Computed values

## zinc-blende boron nitride, Cu substituting for B, charge -1, spin 1/2, about Cs symmetry, nucleus: B with 4 N at 1.49 to 1.58 Å, 2.6 Å from the atom with the most spin
HSE06 results
remark: in a test radical the isotropic part was over 25% off the all-electron value
¹¹B isotropic HFCC: 1.58 MHz
¹¹B anisotropic hyperfine constant b (A∥ = a + 2b): 1.35 MHz

## RhF6* + Al* → RhF5* + AlF* on Rh(111) predosed to 11.9 Al per nm², A = 1.01 nm²
harmonic transition-state theory on rev-vdW-DF2 results
remark: this method missed its lab check on clean surfaces' barriers; it may split as it lands; the surface itself rearranges; the layer rearranges into a higher form than its reference, and a lower one may exist; the search may have missed a lower arrangement of the layer; the saddle is mainly another motion than the bond's breaking; may be too fast, as any rise to the separated fragments isn't counted; further bonds break past the saddle
log₁₀(k1/s⁻¹), forward step, per site with θ = 1 for each adsorbed reactant, T = 200 °C: 9.1
log₁₀(k1/s⁻¹), forward step, per site with θ = 1 for each adsorbed reactant, T = 300 °C: 9.7
log₁₀(k1/s⁻¹), forward step, per site with θ = 1 for each adsorbed reactant, T = 400 °C: 10.1

## Me3SiNMe2/Ag(111) (clean surface), adsorbed as the whole molecule, 0.87 per square nanometre
vdW-DF2 results
remark: the same calculation in r2SCAN+rVV10 missed its lab check
adsorption energy (negative if bound): -0.57 eV

## Ru-substituting Ni at the [001] symmetric tilt Σ5 (210) grain boundary in CsCl-type RuAl, solute swapped for a Ru atom 2.0 Å from the plane of the boundary, one per 1.19 nm² of boundary area
r2SCAN results
remark: not checked against measurements
energy of the segregated solute minus that of the solute on a substitutional site in bulk RuAl: 0.24 eV

## amorphous InGaZnO4, O vacancy holding one H (charge 0; as H on metal; the missing O was bonded to 2 In and 1 Zn; nearest metals In at 2.0 Å, In at 2.0 Å, Zn at 2.2 Å, Ga at 2.9 Å and Ga at 3.0 Å)
HSE06 results
remark: not checked against measurements; a learned potential made the glass; it may ionize in a larger cell
energy relative to the average of the states with one more and one fewer electron (positive means this form is never stable): 0.68 eV

## HfF4 + CH3SH → Hf(CH3S)F3 + HF (gas-phase protonolysis)
collision-limit rate theory on CCSD(T)//ωB97X-D3(BJ) results
remark: the same calculation in ωB97M-V missed its lab check on rates; no saddle was found, and the real rate may be far lower
common logarithm of an upper bound on the second-order rate coefficient in cm³ molecule⁻¹ s⁻¹ at 100 °C in the infinite-pressure limit: -22.3
common logarithm of an upper bound on the second-order rate coefficient in cm³ molecule⁻¹ s⁻¹ at 200 °C in the infinite-pressure limit: -19.6
common logarithm of an upper bound on the second-order rate coefficient in cm³ molecule⁻¹ s⁻¹ at 300 °C in the infinite-pressure limit: -17.8
common logarithm of an upper bound on the second-order rate coefficient in cm³ molecule⁻¹ s⁻¹ at 400 °C in the infinite-pressure limit: -16.6

## α-Al2O3(0001) slab with a fluorinated surface holding 15.3 F per nm², reaction Al(OiPr)3* → Al vacancy + Al(OiPr)3(g) at a top Al atom (originally bonded to 3 O and 3 F), cell area 1.37 nm²
ωB97M-V//r2SCAN+rVV10 results
remark: not checked against measurements; a state may be metastable
E_des of the etch product: 3.70 eV

## InF3(01-12), ligand transfer F* + SiCl(CH3)3 → Cl* + SiF(CH3)3, which hands Cl to a top In atom (originally bonded to 6 F), cell area 1.17 nm²
r2SCAN+rVV10 results
interatomic Cl-In distance in the activated complex (bond made by the reaction): 2.49 angstrom
interatomic Si-F distance in the activated complex (bond made by the reaction): 2.01 angstrom
Si-Cl separation at the saddle point (bond broken in the reaction): 2.36 angstrom
F–In distance at the saddle point, shorter of two bonds broken by the reaction: 2.05 angstrom
F-In interatomic distance at the saddle point, longer of two bonds the reaction breaks: 3.35 angstrom
lower bound on the imaginary frequency of the transition state: 64 cm^-1

## Pd_i in amorphous NbN, geometry-optimized from the largest cavities, site average
PBEsol on r2SCAN geometries results
remark: not checked against measurements; a learned potential made the glass; the glass settled further at some sites
E_sol vs. bulk Pd: 0.35 eV

## Si0.5Ge0.5(100)(2×1) surface with one chlorine atom bonded to each end of every dimer, Ru atom (in O3Ru; bonded to 3 O, and to Ge of the surface) of reacted RuO4 (split into O2Ru (on Ge and Si), O (on Ge and Si) and O (on Si)), adsorbed at an areal density of 0.82/nm²
PBEsol ΔSCF on r2SCAN+rVV10 geometries results
remark: its lab check passed, but had no case like this; one random arrangement of the alloy; its calibration, in a metal, may not carry over; other products may be lower; less sure, as electrons probably drifted into a level that the hole pulls down; less sure for a transition metal in a compound
BE(Ru 3d5/2) relative to E_vac of the surface prior to adsorption (single-line experimental calibration): 286.93 eV

## baddeleyite (zirconia), Tc_{Zr}, total spin moment of 2 μB in the -1 charge state and 1 μB in the -2 charge state
HISS results
remark: the spin is unsure; the host also self-traps holes; such values missed their lab check
Eem for hole capture at q = -2 (vertical, if radiative): 4.49 eV

## step Mo(C6H6)2* → Mo(cyclo[CCHCHCHCHCH])(C6H6)* + H* on Mo(110) at a CO precoverage of 9.1 × 10¹⁴ cm⁻², A = 1.75 nm²
harmonic transition-state theory on rev-vdW-DF2 results
remark: this method missed its lab check on clean surfaces' barriers; the barrier may be too low, as DFT didn't follow the whole path; any barrier to entering the layer is left out; DFT didn't follow the whole path; may be too fast, as any rise to the separated fragments isn't counted
decadic logarithm of the reactive sticking coefficient at 300 °C in the absence of blocking by the layer: 0.0

## gaseous Ta(OMe)5, name: pentamethoxotantalum
binary-encounter-Bethe (BEB) theory on G0W0 levels//ωB97X-D3(BJ) results
remark: not checked against measurements
10 eV total electron ionisation (EI) cross-section: 0.00214 Å²
12 eV total electron ionisation (EI) cross-section: 1.06 Å²
15 eV total electron ionisation (EI) cross-section: 3.58 Å²
20 eV total electron ionisation (EI) cross-section: 9.79 Å²
30 eV total electron ionisation (EI) cross-section: 19.0 Å²
50 eV total electron ionisation (EI) cross-section: 27.1 Å²

## elementary step Ir(CH2CHCH2)(CO)3* + O* → Ir(CH2CHCH2)(CO)2* + CO2* on Ir(100)
harmonic transition-state theory on rev-vdW-DF2 results
remark: this method missed its lab check on barriers; only an estimate, as no saddle converged
log₁₀(k1/s⁻¹), forward step, per site with θ = 1 for each adsorbed reactant, T = 200 °C: 0.1
log₁₀(k1/s⁻¹), forward step, per site with θ = 1 for each adsorbed reactant, T = 300 °C: 2.4
log₁₀(k1/s⁻¹), forward step, per site with θ = 1 for each adsorbed reactant, T = 400 °C: 4.0
log₁₀(k_−1/s⁻¹), reverse step, per site with θ = 1 for each reacting adsorbate, T = 300 °C: 6.6

## acid hydrolysis of the Si-C bond of SiF3-C6H5 by H3O⁺ in water (cluster model of an as-deposited or plasma-treated low-k film), with 3 extra explicit water molecules and 1 M etchant, via an associative route
ωB97M-V/C-PCM//B3LYP-D4 results
remark: this method missed its lab check; probably too high, as the hydronium must stay beside the bond
activation free energy at 25 °C (largest rise from the reactants or any earlier minimum): 158.5 kJ mol⁻¹
log10 of the Eyring rate constant per bond (s⁻¹) at 25 °C and 1 M etchant: -15.0

## Zn on Al's site near the interface of amorphous Al2O3 on amorphous InGaZn4O7, 1.9 Å into the amorphous Al2O3 from interface 2, at a site bonded to 5 O
r2SCAN results
remark: one site in one model; the glass itself may hold the carrier; involves a charge at which the stack's own anions bond to each other; not converged with the cell's size; the same calculation in HSE06 missed its lab check
(+1/-1) charge transition level above the a-InGaZn4O7 VBM: 0.05 eV